hydrogen-covered (100) face of Si0.5Ge0.5 (2×1 phase, one H bound to each dimer atom), band of the symmetric N-C stretch of CH3 bonded to N (mixed with the rock of CH3 bonded to N; 3 modes per cell) at the reacting site after the step Si-H* + Hf(NMe2)4 → Si-Hf(NMe2)3* + HNMe2, A_cell = 1.2 nm² | rev-vdW-DF2 (remark: one random arrangement of the alloy; the product may have lower forms) | average interatomic distance in the bonds that stretch 1.455 Å
a-SiO2 with 4.1 surface OH sites per nm², band of the O-H stretch of OH bonded to Si (2 modes per cell) at the reacting site before the step O-H* + SiPh(OMe)3 → O-SiPh(OMe)2* + MeOH, A_cell = 1.5 nm² | r2SCAN+rVV10 (remark: one small patch, and a learned potential made the glass) | average interatomic distance in the bonds that stretch 0.959 Å | Cartesian harmonic force constant k coupling the two atoms along their bond 50.8 eV/Å²
α-Al2O3(0001) (hydroxylated, bridging OH: 15.3 nm⁻²), band of the symmetric C-H stretch of CH3 bonded to C (2 modes per cell) at the reacting site after the step O-H* + Hf(MeCp)2Me(OMe) → O-Hf(MeCp)2(OMe)* + CH4, A_cell = 1.4 nm² | r2SCAN+rVV10 (remark: the product may have lower forms) | average interatomic distance in the bonds that stretch 1.095 Å | Cartesian harmonic force constant k coupling the two atoms along their bond 29.1 eV/Å²
Ge(110) with adsorbed H covering the rest of the surface, band of the Ge-H stretch of GeH bonded to three Ge (one mode per cell) at the reacting site before the step GeH4(g) → GeH3* + H* (at two bonded surface atoms (bare Ge and bare Ge)), A_cell = 1.4 nm² | r2SCAN+rVV10 | average interatomic distance in the bonds that stretch 1.550 Å | Cartesian harmonic force constant k coupling the two atoms along their bond 14.3 eV/Å²
Si(100)-(2×1), with one H on each dimer atom, band of the symmetric C-H stretch of CH3 bonded to N (3 modes per cell) at the reacting site after the step Si-H* + Hf(NEtMe)4 → Si-Hf(NEtMe)3* + HNEtMe, 1.2 nm² cell | r2SCAN+rVV10 (remark: the product may have lower forms) | average interatomic distance in the bonds that stretch 1.101 Å | Cartesian harmonic force constant k coupling the two atoms along their bond 27.6 eV/Å²
AlN(10-10) with NH2 and H coadsorbed one per site on all first-layer Al and N atoms respectively, band of the N-H stretch of hydrogen-bonded NH bonded to three Al (one mode per cell) at the reacting site after the step N-H* + HfCl4 → N-HfCl3* + HCl, A_cell = 0.9 nm² | rev-vdW-DF2 (remark: the product may have lower forms) | average interatomic distance in the bonds that stretch 1.051 Å
diamond (111) slab with every top-layer C capped by a single H, band of the C-H stretch of CH bonded to three C (3 modes per cell) at the reacting site after the step C-H* + SiMe3(NMe2) → C-SiMe3* + HNMe2, A_cell = 0.9 nm² | GGA-PBEsol (remark: the product may have lower forms) | average interatomic distance in the bonds that stretch 1.102 Å
β-Si3N4(0001) covered with NH2 (6.0 nm⁻²) and NH (6.0 nm⁻²), band of the Si-N stretch of NH2 bonded to Si (mixed with the motion of the slab's own bonds; 3 modes per cell) at the reacting site before the step N-H* + Hf(OMe)4 → N-Hf(OMe)3* + MeOH, A_cell = 1.5 nm² | rev-vdW-DF2 | average interatomic distance in the bonds that stretch 1.741 Å
OH-terminated wurtzite ZnO(0001) (5.6 bridging OH nm⁻²), band of the O-H stretch of OH bonded to Mo and Zn (one mode per cell) at the reacting site after the step O-H* + MoO2Cl2 → O-MoO2Cl* + HCl, A_cell = 1.1 nm² | GGA-PBEsol (remark: the slab has an unscreened polarization field; the product may have lower forms) | average interatomic distance in the bonds that stretch 0.976 Å
(0001)-oriented SiC (4H polytype) with one hydrogen atom bonded to each uppermost silicon atom, band of the Hf-Cl stretch of Cl bonded to Hf (mixed with the motion of the slab's own bonds; 2 modes per cell) at the reacting site after the step Si-H* + HfCl4 → Si-HfCl3* + HCl, A_cell = 1.0 nm² | rev-vdW-DF2 (remark: the product may have lower forms) | average interatomic distance in the bonds that stretch 2.324 Å
clean Ru(0001) surface, band of the Mo-Cl stretch of Cl bonded to Mo and Ru (mixed with the Ru-Cl stretch of Cl bonded to Mo and Ru; one mode per cell) at the reacting site after the step MoO2Cl2 → MoOCl2* + O*, A_cell = 1.0 nm² | rev-vdW-DF2 (remark: the product may have lower forms) | average interatomic distance in the bonds that stretch 2.390 Å
GaN(0001), with H on three in four of the top Ga atoms, band of the Ga-H stretch of GaH bonded to three N (9 modes per cell), A_cell = 1.0 nm² | r2SCAN+rVV10 (remark: the slab has an unscreened polarization field) | average interatomic distance in the bonds that stretch 1.548 Å | Cartesian harmonic force constant k coupling the two atoms along their bond 13.1 eV/Å²
hydroxylated bixbyite In2O3(111), with 3.4 bridging OH per nm², band of the O-H stretch of OH bonded to two In (one mode per cell) at the reacting site before the step O-H* + MoO2Cl2 → O-MoO2Cl* + HCl, 1.8 nm² cell | GGA-PBEsol | average interatomic distance in the bonds that stretch 0.973 Å
GaAs(110), with one OH on each top Ga and one H on each top As, band of the Ga-O stretch of OH bonded to Ga (mixed with the motion of the slab's own bonds; 6 modes per cell), 1.4 nm² cell | GGA-PBEsol | average interatomic distance in the bonds that stretch 1.820 Å